Calculated properties

[r2SCAN molecular dynamics] bare C54-TiSi2(001), recoil ejection of Ti from the surface, kick along the outward normal to Ti, 2 Ti-Ti and 8 Ti-Si bonds to the surface, 0.07 Å below the highest atom, 1.57 nm² cell at 0 K, one trajectory at 7.239 eV recoil: perpendicular kinetic energy E⊥ of Ti at 103.02 fs = 0.95 eV, perpendicular kinetic energy E⊥ of Ti at 130.84 fs = 0.68 eV